DFT results

Cu2O(100) surface bearing 5.6 bridging OH groups per nm², representing the native oxide of copper, reaction O-H* + Ru(tmm)(CO)3 → O-Ru(CO)3(tmm·H)* (Ru(tmm)(CO)3 = tricarbonyl(trimethylenemethane)ruthenium) at a full inhibitor layer of acetylacetone (enol) (bound by Hacac + OH* → C5H7O2* + H2O; 2.8 per nm²), 1.43 nm² supercell by r²SCAN+rVV10 (remark: not checked against measurements; a higher saddle may lie on the way; from a constrained structure, not a true saddle; the true top may be higher) => saddle-point energy relative to the isolated reactants 2.31 eV, barrier height measured from the adsorbed state 2.73 eV, ΔETS, inhibited minus uninhibited surface, each at its best site 2.12 eV
yttrium-substituted HfO2 in the ferroelectric o-phase (Pca21) with a cation doping level of 12.5%, a compensating vacancy concentration of 3.12% of O sites and sequential dopant filling of adjacent (001) cation layers, fully relaxed Hf28Y4O62 supercell, single-domain, x_1 along the long axis and x_3 along P, with P referenced to fluorite by HSE (remark: not checked against measurements; a more distorted form of the stress-free polar phase is lower) => e33 -0.97 C m⁻², e31 -1.28 C m⁻², e32 -1.02 C m⁻², e15 -0.10 C m⁻², e24 0.49 C m⁻²
(111) surface of silicon with every outermost atom terminated by a single hydrogen atom, etch step (*Si)3Si• + CCl4(g) → (*Si)3SiCl + CCl3(g) (the dangling bond taking Cl from CCl4), 1.15 nm² surface cell by HSE06-D3(BJ)//r²SCAN+rVV10 with a ωB97M-V cluster correction (remark: r2SCAN+rVV10 missed its lab check on barriers; no saddle was found; semilocal DFT tends to lower or remove radicals' barriers; the barrier from the intact adsorbed state is unknown) => overall reaction barrier, taken as the greatest climb from any state to a later one on the energy profile including desorption 0.32 eV
single P-for-W substitution 5.1 Å under the terminating Si plane of tetragonal WSi2(112) by r²SCAN+rVV10 on rescaled rev-vdW-DF2 geometries (remark: the same calculation in rev-vdW-DF2 missed its lab check on pure metals) => energy change on replacing one tungsten atom with phosphorus drawn from gaseous PH3 less 3/2 H2, the removed atom going to solid tungsten 4.41 eV
amorphous multicomponent oxide with In, Ga and Zn cations in a mole ratio of 1:3:6, O atom (bonded to 1 In, 1 Ga and 1 Zn; 3.88 Å from the defect) at an O vacancy (charge +2; the missing O was bonded to 2 In, 1 Ga and 1 Zn; nearest metals In at 2.0 Å, Zn at 2.2 Å, Ga at 2.3 Å, In at 2.7 Å and Zn at 3.3 Å) by r²SCAN (remark: such values missed their lab check; a learned potential made the glass; includes a lasting rearrangement of the glass) => ¹⁷O quadrupolar coupling constant C_Q 6.12 MHz, electric field gradient asymmetry parameter 0.48
slab model of the orthorhombic Pca21 HfO2 (001) surface (free-standing, 6 cation layers), polar axis along c, 1×2 supercell (52 Å²) with 2 OH⁻ adsorbed on the positive surface and 2 H⁺ on the negative surface, 1 Ca substituting for Hf and 1 oxygen vacancy, dopants in the outermost cation layer of the positive polar surface by r²SCAN+rVV10 (remark: not checked against measurements; sensitive to the arrangement of H) => doping-induced change in the vacuum level difference (positive polar surface minus negative polar surface) 0.81 eV
V-for-Mo substitution in freestanding monolayer 2H-MoTe2 by r²SCAN+rVV10 (remark: such values missed their lab check) => (1+/0) level relative to the valence band maximum -0.19 eV, (1+/0) level's depth below the conduction band minimum 1.36 eV, (+1/0) charge transition level relative to the vacuum level -5.26 eV, (0/1-) level relative to the valence band maximum 0.43 eV, (0/1-) level's depth below the conduction band minimum 0.75 eV, (0/-1) charge transition level relative to the vacuum level -4.65 eV
amorphous multicomponent oxide with In, Ga and Zn cations in a mole ratio of 1:1:2, O atom (neighbours Ga at 1.84 Å (which has 4 O), Ga at 1.89 Å (5 O), Zn at 1.92 Å (5 O)), quenched sample no. 2, free of defects, convolved with a 1 eV broadening function, energies calibrated on the observed peak of ZnO by r²SCAN with a full core hole (remark: such values missed their lab check; a learned potential made the glass) => oxygen K-edge XAS onset (0.25 Mb cross-section threshold) 532.68 eV, O K-edge XAS intensity-weighted average energy (IWAE, 528–548 eV) 538.94 eV, photon energy of the 1st of 3 absorption maxima at the oxygen K edge 534.7 eV, O K-edge absorption peak energy (2nd of 3 peaks) 538.6 eV, energy position of peak 3 of 3 in the O K-edge absorption spectrum 544.1 eV